Task: estimate the r2SCAN+rVV10 result for La4SnBiTe2 (P2/m).
Answer: real dielectric function ε1(633 nm) 8.5 and imaginary dielectric function ε2(633 nm) 8.7